With rev-vdW-DF2, we obtain for the dissociation of adsorbed H2O into adsorbed OH and H on CH2CHCH2-precovered Mo(321) (2.7 CH2CHCH2 per nm²) (1.11 nm² of surface per periodic cell) an O–H distance in the transition state, breaking bond of 1.24 Å, a ν‡ (magnitude of the imaginary frequency, fixed slab) of 1360 cm^-1, a net Bader charge of the adsorbate at the transition state of -0.37 e and a zero-point energy correction to the forward activation energy of -0.18 eV.
With r²SCAN, we obtain for an In atom (bonded to 4 O; 2.56 Å from the defect) at interstitial H (charge +1; as a hydroxyl; nearest metals Ga at 2.4 Å, Ga at 2.5 Å, In at 2.6 Å, Ga at 2.7 Å and In at 3.0 Å) in In-Ga-Zn oxide (amorphous, 1:2:1 metal atomic ratio) (remark: such values missed their lab check, which had only other elements; a learned potential made the glass) a QCC C_Q for In-115 of -284 MHz and a quadrupole asymmetry parameter η of 0.35.
With RPBE-D3//r2SCAN+rVV10, we obtain for CF2 on fluorine-treated anatase TiO2(001), terminal F density 4.7 nm⁻² (coverage 0.78 per nm², reacted: split into CF (on O and Ti) and F (on Ti), 1 C-F bond opened) (remark: not checked against measurements; the real surface's reconstruction is left out; other products may be lower) an energy of reactive adsorption from the gas phase, negative for exothermic adsorption of -1.59 eV.
With PBEsol on rescaled r2SCAN geometries, we obtain for a free-standing 1.07 nm diameter [001] nanowire of IrSi (Pnma) (40 atoms per repeat, as Ir20Si20, 300 K, current along the wire) (remark: not checked against measurements) a ballistic conductance at E − EF = -0.2 eV of 4.29 G₀, a ballistic conductance at E − EF = -0.1 eV of 3.49 G₀, a ballistic conductance at E − EF = +0.1 eV of 4.52 G₀ and a ballistic conductance at E − EF = +0.2 eV of 3.82 G₀.
Calculations on the oxidative attack of H2SO5 in water on the Si–Si bond of Si(OH)2-Si at a (100)-type edge of the hydrogen-terminated Si10 cage model of silicon (3 extra waters included explicitly, relative to the preassociated etchant at 1 M, multistep oxidation path) with B3LYP-D4/C-PCM (remark: this method missed its lab check) yield a Gibbs free energy rise ΔG (25 °C, between the two barrier-defining points of ωB97M-V) of 65.2 kJ/mol.
With HSE06, we obtain for Sc on Ga's site next to a vacancy of Ga in wurtzite GaN (P63mc) (charge -1, spin 1, about Cs symmetry, nucleus: Ga with 4 N at 1.85 to 1.98 Å, 3.31 Å from the atom with the most spin, mean of 2 alike) a CQ(⁶⁹Ga) of -25.3 MHz, a η of 0.32, a site spin magnetisation (Voronoi-cell integration) of -0.001 electrons, a s-projected spin magnetization within the atom's PAW sphere of -0.001 electrons, a PAW-sphere p spin population of the atom of -0.001 electrons and a Nd↑ − Nd↓ in the atom's PAW sphere of 0.001 electrons.
Calculations on an O atom (of a hydroxyl; neighbours Ga at 1.89 Å (which has 4 O), Zn at 2.03 Å (4 O); H at 0.999 Å; 1.0 Å from the defect) at interstitial H (charge +1; as a hydroxyl; nearest metals Ga at 2.4 Å, Zn at 2.4 Å, Zn at 2.5 Å, Zn at 2.9 Å and Zn at 3.0 Å) in a-Ga-Zn-O (cation ratio Ga:Zn = 1:2) (broadening of 1 eV, energy axis shifted so the ZnO peak matches experiment) with r2SCAN with a full core hole (remark: such values missed their lab check; a learned potential made the glass; includes a lasting rearrangement of the glass) yield an O K-edge XANES onset energy at σ = 0.25 Mb of 533.42 eV, an absorption-weighted mean photon energy ⟨E⟩ at the O K edge from 528 to 548 eV of 539.57 eV and a photon energy at the only peak of the oxygen K-edge X-ray absorption spectrum of 539.4 eV.
Calculations on chlorine interstitial in low-density a-InGaZnO4 with a density of 5.24 g cm⁻³ (at a site hosting a chloride anion at q = -1, Cl coordinated to Zn (2.39 Å) and In (2.79 Å), EF = EC, ½Cl2 reference) with HSE06 (relaxed in HSE06) (remark: a learned potential made the glass; not checked against measurements; one site in one model) yield a defect formation energy E^f[X^q] for q = -1 of -1.59 eV.
Calculations on the second transition state of F⁻ attack on the GeO model cluster Ge(OH)-OGeOH in aqueous solution (Ge–O cleavage pathway) (3 further explicit waters, etchant at 1 mol/L, associative path; at this point: 2 H transfers) with ωB97M-V/SMD//B3LYP-D4 yield a Wiberg bond order (WBO) of the germanium–oxygen bond to the leaving group of 0.73, an intrinsic atomic orbital (IAO) charge on the Ge center of 0.79 e and an IAO charge q(O) of the leaving atom of -0.92 e.
Calculations on an additional molybdenum atom in the amorphous Zn2SiO4 matrix (charge q = +3, average of all cells) with PBEsol on r2SCAN geometries (remark: not checked against measurements; a learned potential made the glass) yield an effective migration barrier over 10 Å, measured from the lowest site of 2.98 eV.
With r2SCAN ΔSCF on r2SCAN+rVV10 geometries, we obtain for a surface Hf atom (bonded to 4 O, and to 2 F of the adsorbate; 0.9 Å below the adsorbate-free surface's top heavy atom) beside reacted NF3 (split into N (on O) and 3 × F (on Hf)) on bare monoclinic-phase HfO2 (001) substrate (0.95 nm⁻² coverage) (remark: its lab check passed, but had no case like this; the surface is metastable, as it has a lower form; its calibration, in a metal, may not carry over; other products may be lower; less sure for a transition metal in a compound) a Hf 4f7/2 binding energy (referenced to the vacuum level of the adsorbate-free surface, calibrated to one measured line) of 22.42 eV.
With rev-vdW-DF2//r2SCAN+rVV10, we obtain for SiH2(NEt2)2 adsorbed on bare bixbyite In2O3(111) (undissociated, 0.56 molecules/nm²) (remark: not checked against measurements; at best metastable, as a reacted form is lower in r2SCAN+rVV10) an adsorption energy, negative when adsorption is favourable of -1.59 eV.
Calculations on an O atom (bonded to 2 In and 2 Zn; 2.90 Å from the defect) at interstitial H (charge -1; as H on metal; nearest metals Zn at 1.7 Å, In at 2.1 Å, In at 3.0 Å, Zn at 3.3 Å and In at 3.9 Å) in a-In-Zn-O (cation ratio In:Zn = 2:1) with LAK on r2SCAN geometries (remark: such values missed their lab check; a learned potential made the glass; usually not the lowest form at this charge) yield a nuclear quadrupole coupling constant C_Q of ¹⁷O of 1.22 MHz.
With PBE0-D3(BJ)/SMD//B3LYP-D4, we obtain for the aqueous cleavage of the Ge-O bond of GeF3-OSi(OH)3 (a cluster model of a silicate of Ge) by HF (3 further explicit waters, etchant at 1 mol/L, associative path) (remark: this method missed its lab check; the change with temperature is unreliable) a common logarithm of the transition-state theory (TST) rate per bond per second in 1 molar etchant at 80 °C of 7.0.
With r²SCAN, we obtain for an O atom (bonded to 1 Ga and 2 Zn; 1.96 Å from the defect) at interstitial H (charge -1; as a hydroxyl; nearest metals Zn at 2.2 Å, Zn at 2.4 Å, Ga at 2.4 Å, Zn at 2.7 Å and Zn at 2.8 Å) in In-Ga-Zn oxide (amorphous, 1:3:6 metal atomic ratio) (remark: not checked against measurements; a learned potential made the glass; metals trap two of the electrons, and in HSE06 such forms are almost never as stable as charge +1; includes a lasting rearrangement of the glass; without the cell's charged background, about 0.2 eV higher per unit of positive charge; with the core hole its sign may differ) an initial-state ΔBE(O 1s) vs. the O mean in the defect-free film of -0.41 eV and an initial-state oxygen 1s core-electron binding energy minus that of the same atom without the defect of 0.14 eV.
Calculations on Ir_1 on Ag(110) with transition-state theory on RPBE with r2SCAN+rVV10's prefactor (remark: the same calculation in r2SCAN+rVV10 missed its lab check on barriers; the adatom is metastable, as it's lower once it enters or rearranges the surface; functionals disagree on its spin; the prefactor is assumed, and may be tenfold off; only a scale, as the barrier is under 3 kT) yield an exchange rate per path with a surface atom at 400 °C of 1.7e+11 s⁻¹.